## trigonal CoNi3Mn2 (#156)
DFT-PBEsol results
compression modulus: 254 GPa

## tetragonal Mo3In (#123)
HSE12s results
compression modulus: 176 GPa

## hexagonal W4Ni3 (#191)
PET-OMat-S (machine-learned potential) results
compression modulus: 263 GPa

## orthorhombic Nb2WTiSi4 (#25)
MACE-MPA-0 (machine-learned potential) results
remark: doubtful: it relaxed to a cell whose proportions differ from the given one's by over 8%
compression modulus: 132 GPa

## trigonal TiMo2SiC4 (#156)
DFT-PBEsol results
compression modulus: 191 GPa

## AgAl4Si (R-3m)
DFT-PBEsol results
compression modulus: 85 GPa

## monoclinic CuCdAlS3 (#8)
PET-MAD-S 1.6 (machine-learned potential) results
compression modulus: 72 GPa

## Au2P2TeSe3 (P1)
rVV10 results
compression modulus: 34 GPa

## chalcopyrite MgSiAs2
DFT-r2SCAN results
compression modulus: 66 GPa

## hexagonal Hf6NiGa2 (#189)
PET-OMat-S (machine-learned potential) results
compression modulus: 115 GPa

## VAl2W3 (P4/mmm)
DFT-PBEsol results
compression modulus: 220 GPa

## NbW4 (I4/m)
DFT-HSE06 results
compression modulus: 298 GPa

## rhombohedral MgRh5 (#155)
DFT-PBEsol results
compression modulus: 231 GPa

## tetragonal Ti2WRh (#123)
DFT-HSE06 results
compression modulus: 214 GPa

## orthorhombic Cs2InAs (#38)
DFT-PBEsol results
compression modulus: 14 GPa

## tetragonal K2TeCl4 (#139)
PET-MAD-S 1.6 (machine-learned potential) results
compression modulus: 14 GPa

## Sr2IrPtCN (F222)
MACE-MPA-0 (machine-learned potential) results
compression modulus: 88 GPa

## monoclinic PbNb2O6 (#12)
MACE-MPA-0 (machine-learned potential) results
compression modulus: 91 GPa

## tetragonal ScAgS2 (#113)
DFT-PBEsol results
compression modulus: 80 GPa

## Al5P4Sb (R3m)
DFT-PBEsol results
compression modulus: 76 GPa

## tetragonal W2RuPt (#123)
DFT-PBEsol results
compression modulus: 336 GPa

## hexagonal HfScB4 (#191)
DFT-PBEsol results
compression modulus: 228 GPa

## orthorhombic MgCd6O7 (#44)
MACE-MPA-0 (machine-learned potential) results
compression modulus: 92 GPa

## YSc6InN8 (Cmmm)
DFT-PBEsol results
compression modulus: 202 GPa